Ba₂Mg in I4/mmm, constrained to the Ba₂Al lattice; DFT (LDA) (remark: doubtful: it relaxed to a cell whose proportions differ from the given one's by over 8%); electronic density of states near the Fermi level (within about 0.2 eV): 1.266 states/eV per atom; mean Fermi speed: 3.427 10⁵ m/s
AlSc₃Ru₂ in P4/mmm; WC; electronic density of states near the Fermi level (within about 0.2 eV): 0.506 states/eV per atom
MoV2N in P4/nmm; AM05; electronic density of states near the Fermi level (within about 0.2 eV): 0.670 states/eV per atom
Ti₃NbMoSi₃ in P4mm, constrained to the Ti₃NbMoAl₃ lattice; optB86b-vdW; electronic density of states near the Fermi level (within about 0.2 eV): 0.719 states/eV per atom; degree of spin polarisation around E_F: -6.47 %; largest local magnetic moment (spin contribution): 0.429 μ_B
La2CuSi3 in P-6m2; optB88-vdW; electronic density of states near the Fermi level (within about 0.2 eV): 0.605 states/eV per atom
NbW in Fd3̄m; DFT-r2SCAN; electronic density of states near the Fermi level (within about 0.2 eV): 0.655 states/eV per atom; mean Fermi speed: 7.241 10⁵ m/s; Voigt–Reuss–Hill shear modulus: 73.23 GPa; Hill-averaged Young's modulus: 199.8 GPa; second-order elastic constant C11: 392.6 GPa; second-order elastic constant C12: 172.4 GPa
YIrZn in Cmcm; DFT-r2SCAN; electronic density of states near the Fermi level (within about 0.2 eV): 0.438 states/eV per atom; isotropically averaged Drude plasma energy: 3.807 eV; orientationally averaged ρλ figure of merit: 17.61 10⁻¹⁶ Ω m²
Y₂Fe₂Ga in Immm, constrained to the Y₂Ru₂Ga lattice; DFT-HSE06; electronic density of states near the Fermi level (within about 0.2 eV): 0.437 states/eV per atom; degree of spin polarisation around E_F: -41.63 %; largest local magnetic moment (spin contribution): 2.903 μ_B
VNb₃ in P4/mmm; WC; electronic density of states near the Fermi level (within about 0.2 eV): 1.650 states/eV per atom; mean Fermi speed: 4.121 10⁵ m/s
BaCa₄Cd in P4/mmm, (001) plane strained biaxially by +3%; DFT (LDA); electronic density of states near the Fermi level (within about 0.2 eV): 1.099 states/eV per atom; average in-plane stress (tensile positive): 0.816 GPa
Ga₃C in R3̄m, constrained to the Al₃C lattice; DFT-r2SCAN; electronic density of states near the Fermi level (within about 0.2 eV): 0.309 states/eV per atom; mean Fermi speed: 8.750 10⁵ m/s; isotropically averaged Drude plasma energy: 7.558 eV; in-plane Drude plasma frequency: 7.918 eV; intraband plasma frequency ω_p (E ∥ c): 6.781 eV; orientationally averaged ρλ figure of merit: 9.156 10⁻¹⁶ Ω m²
Sr₆AsN in C2/m, uniaxial strain ε = -1% along [100]; r2SCAN+D3(BJ)-ATM; electronic density of states near the Fermi level (within about 0.2 eV): 0.761 states/eV per atom; strain energy: 0.486 meV/atom; uniaxial stress (+ tensile, − compressive): -0.341 GPa
ZrTi3C2 in Pm; HSEsol; electronic density of states near the Fermi level (within about 0.2 eV): 0.451 states/eV per atom
KAu2 in Imma; AM05; electronic density of states near the Fermi level (within about 0.2 eV): 0.217 states/eV per atom
Sc₂PdCu in P4/mmm; r2SCAN+rVV10; electronic density of states near the Fermi level (within about 0.2 eV): 0.643 states/eV per atom; mean Fermi speed: 5.439 10⁵ m/s
TiMoGe₄ in C2/m, constrained to the VMoGe₄ lattice; WC; electronic density of states near the Fermi level (within about 0.2 eV): 0.350 states/eV per atom
Pd₃Al₂ in I4/mmm; DFT-r2SCAN; electronic density of states near the Fermi level (within about 0.2 eV): 0.302 states/eV per atom; isotropically averaged Drude plasma energy: 7.086 eV; in-plane Drude plasma frequency: 7.683 eV; intraband plasma frequency ω_p (E ∥ c): 5.709 eV; orientationally averaged ρλ figure of merit: 9.606 10⁻¹⁶ Ω m²; basal-plane ρλ: 8.016 10⁻¹⁶ Ω m²
Mo₃Rh₂Cu₃ in P4̄m2; DFT-r2SCAN; electronic density of states near the Fermi level (within about 0.2 eV): 0.708 states/eV per atom
Cu₂SnS₃ (dicopper tin trisulfide) in Imm2, (001) plane strained biaxially by +1%; r2SCAN-L; electronic density of states near the Fermi level (within about 0.2 eV): 0.060 states/eV per atom
IrPtGe in F4̄3m; DFT-r2SCAN; electronic density of states near the Fermi level (within about 0.2 eV): 0.302 states/eV per atom; mean Fermi speed: 10.27 10⁵ m/s
SrLaAl₂Si₂ in P3̄m1; TM; electronic density of states near the Fermi level (within about 0.2 eV): 0.395 states/eV per atom
ScNb₂B₆ in P6/mmm; DFT-HSE06; electronic density of states near the Fermi level (within about 0.2 eV): 0.188 states/eV per atom
VRu in Cmmm; HISS; electronic density of states near the Fermi level (within about 0.2 eV): 0.699 states/eV per atom; mean Fermi speed: 3.778 10⁵ m/s
Ti₄VC₄ in I4/m; DFT-HSE06; electronic density of states near the Fermi level (within about 0.2 eV): 0.351 states/eV per atom
MoPt2-type VPt2 in Immm, -2.25% biaxial strain in the (010) plane, other dimensions held; DFT-HSE06; electronic density of states near the Fermi level (within about 0.2 eV): 0.448 states/eV per atom; mean Fermi speed: 7.057 10⁵ m/s; strain energy: 29.07 meV/atom; average in-plane stress (tensile positive): -15.63 GPa
CaMnAs in P4/nmm, constrained to the BaMnAs lattice; DFT (LDA); electronic density of states near the Fermi level (within about 0.2 eV): 0.567 states/eV per atom; degree of spin polarisation around E_F: -30.09 %; largest local magnetic moment (spin contribution): 1.968 μ_B
IrRhCdGa in F-43m; OFR2; electronic density of states near the Fermi level (within about 0.2 eV): 0.306 states/eV per atom; mean Fermi speed: 7.431 10⁵ m/s
TiTaWPt in P4mm; vdW-DF2; electronic density of states near the Fermi level (within about 0.2 eV): 0.779 states/eV per atom; mean Fermi speed: 3.461 10⁵ m/s; isotropically averaged Drude plasma energy: 4.213 eV; in-plane Drude plasma frequency: 4.308 eV; intraband plasma frequency ω_p (E ∥ c): 4.018 eV; orientationally averaged ρλ figure of merit: 11.86 10⁻¹⁶ Ω m²
MgMoBr₆ in R3̄; DFT-PBEsol; electronic density of states near the Fermi level (within about 0.2 eV): 0.471 states/eV per atom; degree of spin polarisation around E_F: 100 %; Voigt–Reuss–Hill shear modulus: 17.82 GPa; Hill-averaged Young's modulus: 44.11 GPa; second-order elastic constant C11: 47.30 GPa; second-order elastic constant C12: 12.90 GPa
Zr₂GaSb₃ in P4̄m2; AM05; electronic density of states near the Fermi level (within about 0.2 eV): 0.376 states/eV per atom
La2CdCu in P4/mmm; DFT-HSE06; electronic density of states near the Fermi level (within about 0.2 eV): 0.879 states/eV per atom; mean Fermi speed: 3.677 10⁵ m/s; Voigt–Reuss–Hill shear modulus: 19.85 GPa; Hill-averaged Young's modulus: 52.12 GPa; second-order elastic constant C11: 64.59 GPa; second-order elastic constant C12: 40.60 GPa
MgRuAs in P4/nmm; DFT-r2SCAN; electronic density of states near the Fermi level (within about 0.2 eV): 0.547 states/eV per atom; isotropically averaged Drude plasma energy: 3.864 eV; in-plane Drude plasma frequency: 4.429 eV; intraband plasma frequency ω_p (E ∥ c): 2.357 eV; orientationally averaged ρλ figure of merit: 13.79 10⁻¹⁶ Ω m²; basal-plane ρλ: 10.66 10⁻¹⁶ Ω m²